First-principles data

HSE06 ΔSCF on r²SCAN+rVV10 geometries predicts that a Cl atom (in Cl2HHfO; bonded to Hf; one of 2 alike) of the adsorbed product of the step O-HfCl3* + H2O → O-HfCl2(OH)* + HCl (earlier: HfCl4 binds at O-H and loses Cl as HCl) on hydroxylated monoclinic HfO2 (001) facet with 7.6 μ-OH groups per nm² (surface concentration Γ = 0.95 nm⁻²) (remark: not checked against measurements; the product may have lower forms) has a Cl 2p3/2 XPS chemical shift referenced to the Cl atom bonded to Hf in the free HfCl4 molecule of -2.72 eV.
r²SCAN ΔSCF on r²SCAN+rVV10 geometries predicts that a Cl atom (bonded to 3 Zn of the surface) of reacted SiCl4 (split into Cl3Si (on S and Zn) and Cl (on Zn)) on bare zinc-blende ZnS(110) (surface concentration Γ = 0.82 nm⁻²) (remark: not checked against measurements; other products may be lower) has a Cl 2p3/2 XPS chemical shift referenced to the Cl atom bonded to Si in the free SiCl4 molecule of -2.00 eV, a ΔBE_initial(Cl 2p3/2) vs. Cl bonded to Si in SiCl4(g) of 0.11 eV and a screening contribution to the Cl 2p3/2 binding energy shift with respect to Cl bound to Si in gaseous SiCl4 of -2.11 eV.
PBEsol ΔSCF on r²SCAN+rVV10 geometries gives a Cl atom (bonded to Ta, and to Si of the surface; one of 2 alike) of intact adsorbed TaCl5 on adsorbate-free CoSi2(111) cut to expose an intact Si-Co-Si sandwich layer (surface concentration Γ = 0.91 nm⁻²) (remark: not checked against measurements; at best metastable, as a reacted form is lower) a ΔEB(Cl 2p3/2) + Φ(adsorbate-free surface), relative to the average over 5 Cl bonded to Ta in gaseous TaCl5 of -1.77 eV.
r²SCAN ΔSCF on r²SCAN+rVV10 geometries predicts that a Cl atom (in ClOP; bonded to P) of the adsorbed product of the step O-H* + O-POCl2* → (O)2POCl* + HCl (earlier: POCl3 binds at O-H and loses Cl as HCl) on amorphous SiO2 with 4.1 OH per nm² (coverage 0.69 per nm²) (remark: not checked against measurements; one small patch, and a learned potential made the glass; the surface is metastable, as it has a lower form; the product may have lower forms) has a Cl 2p3/2 XPS chemical shift referenced to the Cl atom bonded to P in the free POCl3 molecule of -0.59 eV, a ΔBE_initial(Cl 2p3/2) vs. Cl bonded to P in POCl3(g) of -0.13 eV and a screening contribution to the Cl 2p3/2 binding energy shift with respect to Cl bound to P in gaseous POCl3 of -0.46 eV.
PBEsol ΔSCF on r²SCAN+rVV10 geometries predicts that a Cl atom (bonded to 2 Zn of the surface) of the adsorbed product of the step SiCl3* → SiCl2* + Cl* (earlier: Si2Cl6 dissociates at its bond to SiCl3; SiCl3 = trichlorosilyl) on clean wz-ZnO(10-10) surface (surface concentration Γ = 0.75 nm⁻²) (remark: not checked against measurements; the product may have lower forms) has a Cl 2p3/2 XPS chemical shift referenced to the Cl atom bonded to Si in the free Si2Cl6 molecule of -2.95 eV.
PBEsol ΔSCF on r²SCAN+rVV10 geometries gives a Cl atom (in Cl4Nb; bonded to Nb; one of 2 alike) of reacted NbCl5 (split into Cl4Nb (on Al and O) and Cl (on Al)) on bare α-Al2O3(0001) (coverage 0.73 per nm²) (remark: not checked against measurements; other products may be lower) a Cl 2p3/2 CLS relative to gas-phase NbCl5 (Cl bonded to Nb, averaged over 5 atoms) of -2.23 eV.
PBEsol ΔSCF on r²SCAN+rVV10 geometries gives a Cl atom (bonded to B; accepting 2 H bonds from O) of intact adsorbed BCl3 on β-Si3N4(0001) slab terminated by 6.0 OH and 6.0 NH per square nanometer of surface (surface concentration Γ = 0.67 nm⁻²) (remark: not checked against measurements; the surface is metastable, as it has a lower form; a bond of the surface opens) a Cl 2p3/2 XPS chemical shift referenced to the Cl atom bonded to B in the free BCl3 molecule of -2.53 eV.
PBEsol ΔSCF on r²SCAN+rVV10 geometries gives a Cl atom (in Cl2Ti; bonded to Ti, and to Ti of the surface; one of 2 alike) of the adsorbed product of the step TiCl3* → TiCl2* + Cl* (earlier: TiCl4 dissociates at its bond to Cl) on bare TiN (100) substrate (surface concentration Γ = 0.86 nm⁻²) (remark: not checked against measurements; the product may have lower forms) a ΔBE(Cl 2p3/2) vs. Cl bonded to Ti in TiCl4(g) (adsorbate-free surface work function Φ added) of -3.76 eV.